At the DFT (r2SCAN) level, a Ga vacancy near the GaN(0001)/HfO2 interface (GaN (0001) Ga-face against HfO2, interface 1, 6.1 Å into GaN, site bonded to 4 N) (remark: one site in one model; the defect moves or rebonds away from this site; the same calculation in HSE06 missed its lab check) shows a transition level above valence band of GaN (+3/0) of 0.26 eV.
According to RPBE, a single Mn adatom on Cu(111) under 1.5% of biaxial tension (remark: not checked against measurements) has a hopping diffusion barrier in the easiest direction of 0.029 eV.
According to DFT (r2SCAN), F on O's site next to Zr on Sc's site in cubic Sc2O3 [Ia-3] (charge 0, on the Sc site with 6 O at 2.08 to 2.16 Å) has a Bader charge of O (one atom 4.4 Å from the defect's centre) of -1.38 e, a Bader charge of Sc (one atom 4.4 Å from the defect's centre) of 2.00 e, a Bader charge of Sc (one atom 4.5 Å from the defect's centre) of 1.94 e and a Bader charge of O (one atom 4.6 Å from the defect's centre) of -1.37 e.
According to DFT (r2SCAN), the Se-substituted N dangling bond (three Ga back-bonds) near the Al2O3/Al0.25Ga0.75N(0001) interface (distance from interface 2 1.2 Å, within Al0.25Ga0.75N, (000-1) N-face in contact with Al2O3) (remark: one site in one model; shallow levels aren't counted) has a stable charge across the gap of Al0.25Ga0.75N of 0.00 e.
At the HISS level, an intact Zn-O bond near the interface of a-Al2O3 on ZnO(11-20) (0.1 Å into the ZnO from interface 1, total charge 0, reaction: Zn-O + H2 → Zn-H + H-O) (remark: one path at one site in one model; not checked against measurements) shows an energy of the transition state relative to the neutral site alone and H2 in the gas of 2.54 eV and an energy of the final state relative to the neutral site alone and H2 in the gas of 2.15 eV.
At the HSE06-D3(BJ)//r2SCAN+rVV10 level, the etch step *TiF + HF(g) → *TiF-F + H (on 1 O), where F is shared with Ti (HF splitting its H-F bond) on fluorinated anatase TiO2(101), with 5.2 terminal F and 5.2 bridging F per nm² (at a site with one Ti that starts bonded to O at 1.86, O at 1.93, O at 1.93, O at 1.96, O at 2.00 and F at 1.98 Å, 1.16 nm² cell) (remark: the product has a lower form) shows a calculated gap of the thin slab with its surface states (with the products adsorbed) of 4.08 eV.
At the PBEsol on rescaled r2SCAN geometries level, chlorine diffusing interstitially in W2C [P-31m] (remark: not checked against measurements; the barrier for three-dimensional diffusion is at rougher settings; reaching this path from the most stable site may cost more) shows a migration barrier for diffusion in three dimensions (without zero-point energy) of 2.39 eV and a migration barrier for diffusion in three dimensions (with zero-point energy from r2SCAN) of 2.38 eV.
At the hybrid DFT (HSE06) level, a single Cl-for-O substitution in an amorphous oxide with cation composition In:Ga:Zn = 2:3:1 (remark: a learned potential made the glass; not checked against measurements; the sites that gave a value needn't be typical) shows a standard deviation over sites of the Fermi level, counted upwards from the conduction band minimum, at which the ion takes two electrons and parts into a neutral O vacancy and a distant ion (charge +1) of 0.44 eV.